First-principles data

Task: estimate the HSE06 result for chalcopyrite Ga2AsP.
Answer: optical dielectric constant 9.79, refractive index n 3.13, birefringence magnitude 0.000, below-bandgap Fresnel reflectance 0.266 and α_e 15.3 Å³ per formula unit

Q: What does r2SCAN give for molybdenum hemicarbide (space group P-3m1, trigonal) (remark: without LO-TO splitting)?
A: The ω_max(Γ) is 600 cm^-1.

Q: What does r2SCAN give for hafnium zirconate (space group Cmmm, orthorhombic)?
A: The centre of the most intense infrared absorption band is 271 cm^-1, the maximum IR mode intensity is 3033 km/mol, the total infrared intensity is 8395 km/mol and the highest longitudinal-optic (LO) polar mode frequency is 742 cm^-1.

Task: estimate the r2SCAN result for Ho2Cu(SO4)2(TeO3)2 (space group P-1, triclinic).
Answer: averaged Ho self-IFC 209 N/m, averaged Cu self-IFC 206 N/m, averaged Te self-IFC 463 N/m, averaged S self-IFC 1233 N/m and averaged O self-IFC 303 N/m

Q: What does HSE06 + spin-orbit coupling give for electrons in Gd2S3-type Sc2O3 (space group Pnma)?
A: The thermopower at 900 K for a doping level of 1e+18 cm⁻³ is -606 μV K⁻¹, the thermopower at 900 K for a doping level of 1e+19 cm⁻³ is -408 μV K⁻¹, the thermopower at 900 K for a doping level of 1e+20 cm⁻³ is -217 μV K⁻¹ and the thermopower at 900 K for a doping level of 1e+21 cm⁻³ is -71 μV K⁻¹.

Task: estimate the r2SCAN result for ordered Mg0.5Cd0.5Se (space group P3m1, trigonal).
Answer: average static dielectric constant 8.0, mean polar optical phonon energy 31 meV and mean phonon energy 19 meV

Task: estimate the r2SCAN + spin-orbit coupling result for CuHg2AlTe4 (space group Pmn21) (remark: The undoped crystal's own electrons and holes change the coefficient by 10 μV/K or more up to 10¹⁸ per cm³ at 600 K and up to 10¹⁹ at 900 K, and the second set's often at heavier doping and lower temperature too. Those values, of which some even have their sign reversed, hang on the gap, and on giving electrons and holes the same relaxation time. r2SCAN usually makes a gap too narrow. HSE06 gives these bands a gap of 0.80 eV).
Answer: Seebeck coefficient S of the undoped material at 300 K -478 μV K⁻¹, Seebeck coefficient S of the undoped material at 600 K -261 μV K⁻¹ and Seebeck coefficient S of the undoped material at 900 K -191 μV K⁻¹

Q: What does r2SCAN+rVV10 give for MnNb2S6 (space group C2/m, monoclinic) (at a temperature of 300 K)?
A: The 50% thermal conductivity accumulation frequency at 100 nm grain size is 84 cm^-1 and the 90% thermal conductivity accumulation frequency at 100 nm grain size is 202 cm^-1.